ordered In0.25Ga0.5Al0.25Sb [P1], ordered, space group P1, 80% unlike pairs / DFT-PBE / heat of formation -0.1 eV per atom
CuPt-ordered Ga0.5Al0.5As, -3% uniaxial strain parallel to [1-100] / PET-OMat-S (machine-learned potential) (remark: without LO-TO splitting) / maximum zone-center phonon frequency (no LO-TO splitting) 356 1/cm
AlIn6P4As3 [R3m], uniaxial ε_[0001] = +1%, ε_⊥ = 0 / DFT (LDA) / strain energy per atom 1.009 meV atom⁻¹ / uniaxial stress σ (positive in tension) 1.247 GPa
TaNb2VO8 [P2/m], +1% uniaxial strain parallel to [100] / DFT-PBE / lattice parameter a 4.891 angstrom / unit cell dimension b 2.954 angstrom / cell parameter along the c axis 9.657 angstrom / ρ_calc 6.495 g/cc / average nearest-neighbor distance ⟨d_NN⟩ 1.979 angstrom / min. V–1NN distance 1.980 angstrom
Nb3SnS8, sheet / DFT-PBE / density of electronic states g(E) within roughly 0.2 eV on either side of the Fermi level 0.480 states/eV per atom
ScAlN2 [R-3m] / HSE06+D3(BJ) / calculated minimum direct band gap 2.732 eV
VHfN2 [Ama2] / DFT-PBE / heat of formation -1.2 eV per atom
WHfO4 [Pc], biaxially strained by -2.25% in the (100) plane / MACE-MPA-0 (machine-learned potential) / atomic volume 12 Å³/atom
TiPbBa2O6 [Pmm2], -3.6% uniaxial strain parallel to [100] / DFT-r2SCAN / electron effective mass 0.27 m₀
ordered Si0.5Ge0.25Sn0.25 [Cm], -3.6% uniaxial strain parallel to [100] / MACE-MPA-0 (machine-learned potential) / strain energy per atom 8.262 meV atom⁻¹ / uniaxial stress σ (positive in tension) -2.970 GPa
NbTaTiC3 [I4mm], biaxially strained by +1.6% in the (001) plane / RPBE / atomic volume 11 Å³/atom
CdZn3S3Se [P3m1], +4.5% biaxial strain in the (0001) plane / DFT-PBEsol / lattice parameter a 4.085 angstrom / cell parameter along the c axis 12.53 angstrom / ρ_calc 4.436 g/cc / average nearest-neighbor distance ⟨d_NN⟩ 2.393 angstrom / min. S–1NN distance 2.324 angstrom / d_max from S to its first coordination shell 2.530 angstrom